DFT results

| Crystal | Space group | System | Functional | Result | observed |
|---|---|---|---|---|---|
| Ga2Al3N5 | I4/mmm | - | r2SCAN meta-GGA | unit-cell parameter a 2.910 Å; lattice parameter c 20.60 Å; calculated density 5.529 g/cm^3; mean distance to the closest neighbouring atom 2.036 Å; minimum first-shell coordination distance d_min of N 2.002 Å; largest N–ligand distance in the first coordination shell 2.081 Å | - |
| titanium arsenide | P6₃/mmc | +1.5% uniaxial strain along [11-20] | r2SCAN meta-GGA | unit-cell parameter a 3.646 Å; lattice parameter c 11.98 Å; calculated density 5.863 g/cm^3; mean distance to the closest neighbouring atom 2.558 Å; minimum first-shell coordination distance d_min of Ti 2.532 Å; largest Ti–ligand distance in the first coordination shell 2.648 Å | unstrained TiAs (B_i, P63/mmc): a = 3.64, c = 12.05 Å |
| NbRh | P2/m | - | r2SCAN meta-GGA | unit-cell parameter a 4.867 Å; lattice parameter b 2.839 Å; lattice parameter c 7.023 Å; calculated density 10.37 g/cm^3; mean distance to the closest neighbouring atom 2.740 Å; lattice parameter β (conventional cell) 104.2 degrees | - |
| AuSiAs | R3m | -1.5% uniaxial strain along [11-20] | r2SCAN meta-GGA | unit-cell parameter a 3.642 Å; lattice parameter c 17.70 Å; calculated density 7.414 g/cm^3; mean distance to the closest neighbouring atom 2.329 Å; minimum first-shell coordination distance d_min of Au 2.314 Å; largest Au–ligand distance in the first coordination shell 2.489 Å | - |
| Cs₂AgCuTe₂ | Amm2 | - | DFT (PBEsol) | unit-cell parameter a 11.18 Å; lattice parameter b 4.620 Å; lattice parameter c 7.988 Å; calculated density 5.574 g/cm^3; mean distance to the closest neighbouring atom 3.058 Å; average distance from Cu to its 3 nearest neighbors 2.665 Å | - |
| SnSi₆C | Pm | -2.25% biaxial strain in the (100) plane | r2SCAN meta-GGA | unit-cell parameter a 6.171 Å; lattice parameter b 3.593 Å; lattice parameter c 6.452 Å; calculated density 3.473 g/cm^3; mean distance to the closest neighbouring atom 2.140 Å; minimum first-shell coordination distance d_min of Sn 2.533 Å | - |
| MnCo₂Pd | P4mm | at 3 GPa | r2SCAN meta-GGA | unit-cell parameter a 2.765 Å; lattice parameter c 6.589 Å; calculated density 9.205 g/cm^3; mean distance to the closest neighbouring atom 2.475 Å; minimum first-shell coordination distance d_min of Co 2.355 Å; largest Co–ligand distance in the first coordination shell 2.962 Å | - |
| MgZn₂S₃ | P31m | - | r2SCAN meta-GGA | unit-cell parameter a 6.716 Å; lattice parameter c 6.330 Å; calculated density 3.374 g/cm^3; mean distance to the closest neighbouring atom 2.350 Å | - |